Neutral V_S (next to 3 La) in BaLa2S4 (Cmcm) (28-atom cell) was studied in WC (remark: doubtful: the moment doesn't fit the electron count, so bands are partly filled on this k-mesh), where its total spin moment m_s of the cell equals 1.109 μB and its largest atomic spin magnetic moment equals 0.264 μB.

Within r2SCAN, the (100) surface of La5Se4S (I4/mmm) (4.2 Å film) is found to have a specific surface energy of 0.99 J/m2.

Within r²SCAN+SOC, neutral V_Sb in BiCs4Rb2Sb (P-6m2) (32-atom cell, from the pure elements) (remark: doubtful: it includes the strain energy of another functional's geometry) is found to have a formation enthalpy of 2.95 eV.

Within HSE06, Ge substituting for Al in Ca3Al3Si2NbO14 (P321) (1 in 6) is found to have a length of lattice vector a of 8.010 angstrom, a c-axis length of 4.962 angstrom, an average of the 4 shortest interatomic distances from the doping site of 1.796 angstrom and a ΔV_atom/V_atom of 0.724 %.

Within HSE06, the (110) surface of Ca3ZrPd4 (P4/mmm) (7.2 Å film) (remark: doubtful: it includes the strain energy of another functional's geometry) is found to have a specific surface energy of 0.85 J/m2.

A (100)-oriented surface of GeTi5 (Cmmm) (5.8 Å film) was studied in HSE06, where its DOS near E_F (about ±0.2 eV) equals 0.622 states/eV per atom.

Within PBEsol, Cd2S2SeSn2Te (P4mm) is found to have a volume per atom of 24.4 Å^3/atom.

Within HISS, CoO5SrTe (C2/c) is found to have a largest atomic spin magnetic moment of 2.624 μB.

The (010) surface of NbCuTe2 (P21/m) (5.7 Å film) was studied in r²SCAN+SOC, where its ionization energy equals 4.64 eV.

Mn_Ru in RuSn2 (I4/mcm) (1 in 8) was studied in HSE06, where its DOS near E_F (about ±0.4 eV) equals 0.351 states/eV per atom, its degree of spin polarisation around E_F equals -4.42 %, its total spin moment m_s of the cell equals 5.535 μB and its largest atomic spin magnetic moment equals 4.327 μB.

SSb3Sc5 (P-31m) was studied in PBEsol, where its DOS near E_F (about ±0.4 eV) equals 0.702 states/eV per atom.

Neutral Cu_i in IO6RhSr (P312) (27-atom cell, from the pure elements) was studied in r2SCAN, where its formation enthalpy equals 2.50 eV.